Simulation summary

According to optB88-vdW//rev-vdW-DF2, Ta(CH₃)₃Cl₂* dissociation into Ta(CH₃)₃Cl* and Cl* on Si-terminated TaSi₂(10-12) with 17.7 preadsorbed Ta atoms per nm² (periodic surface cell of 1.53 square nanometres) (remark: the same calculation in rev-vdW-DF2 missed its lab check on clean surfaces' barriers; the layer has a lower arrangement that the search missed; the barrier may be far too high, as the path may not begin at the reactant's lowest pose; the surface itself rearranges) has an energy of the activated complex relative to the reactant in the gas phase of -4.62 eV and a transition-state destabilisation relative to the clean surface, both energies referenced to the gas (positive = less stable) of -3.77 eV. According to hybrid DFT (HSE06), a C dopant on an O site next to a Cl dopant on an O site in sapphire (Al₂O₃) (minimum-energy configuration at every charge state) (remark: not checked against measurements) has a (+1/0) donor level above the valence band of 3.55 eV, a pressure coefficient of ε(+1/0) − E_V of 8 meV/GPa and a rate of change with pressure of E_C − E_T for the (+1/0) level of 43 meV/GPa.